| Compound | Space group | Theory | Result |
|---|---|---|---|
| SmSrKBr6 | P-31c | r²SCAN+rVV10 shifted to the HSE06 gap | ordinary refractive index at 589 nm 1.77; index of refraction along c at a wavelength of 589 nm 1.75 |
| W2LaCsO8 | C2/c | r²SCAN | EFG V_zz (Cs) 4.97 ×10²¹ V/m²; electric field gradient asymmetry η at the cesium nucleus 0.62; absolute value of the nuclear quadrupole coupling constant of cesium 0.412 MHz; maximum cesium nuclear quadrupole resonance (NQR) frequency 0.085 MHz; EFG V_zz (La) -8.39 ×10²¹ V/m²; electric field gradient asymmetry η at the lanthanum nucleus 0.71 |
| Sn4Au5Sb | R-3m | r²SCAN | incompressibility 84 GPa |
| Fe2SmGe2 | I4/mmm | r²SCAN | minimum Fe–Ge interatomic distance 2.46 Å; minimum Sm–Ge interatomic distance 3.08 Å |
| Bi5Au2Ca4 | P2/m | r²SCAN+rVV10 | ΔH_f -0.68 eV atom⁻¹ |
| IrTiSi | P-62m | r²SCAN | density of states at the Fermi level 0.63 per eV per atom |
| C12H36I4O6S6Zn | R-3 | r²SCAN+rVV10 | average atomic basin volume of zinc from Bader analysis 8.8 Å3; average atomic basin volume of hydrogen from Bader analysis 6.2 Å3; average atomic basin volume of carbon from Bader analysis 11.1 Å3; average atomic basin volume of oxygen from Bader analysis 15.4 Å3; average atomic basin volume of sulfur from Bader analysis 15.6 Å3; average atomic basin volume of iodine from Bader analysis 48.0 Å3 |
| LaCsTeCl2 | Cmcm | HSE | theoretical direct gap E_g^dir 1.88 eV; theoretical band gap with SOC 1.58 eV; theoretical lowest direct energy gap with spin–orbit effects 1.58 eV |